With HSE, we obtain for Fe at an interstitial site in cubic diamond (carbon) (net charge +2 e) (remark: from a small supercell, whose images affect the defect strongly) a d(Fe–C) for the 3 closest C atoms of 1.74 angstrom, a Fe–C bond-stretching force constant (3 nearest C neighbours) of 24.4 eV/Å², an interatomic distance r(Fe–C) to the 4th closest C atom of 1.76 angstrom, a k_stretch(Fe–C) for the 4th nearest C of 19.9 eV/Å², an iron–carbon separation for the 5th to 7th closest neighbouring carbon atoms of 1.88 angstrom and a k_stretch(Fe–C) for the 5th–7th nearest C of 16.6 eV/Å².